Calculated properties

r2SCAN+rVV10 gives the etch step (*O)3Si(OH) + HF(g) + HF(g) → (*O)3SiF + HF(g) + H2O(g) (HF replacing OH, with a second HF as the proton's relay) on a-SiO2 with a free-OH surface coverage of 1.4 groups/nm² (Si site with initial Si-O bond lengths of 1.62, 1.64, 1.64 and 1.66 Å, cleavage of the 1.62 Å bond, 1.45 nm² surface cell) (remark: one patch of a glass that a learned potential made; one site of one small amorphous model; the surface is metastable, as it has a lower form) a calculated thin-slab bandgap (before the etch step, surface states included) of 5.78 eV.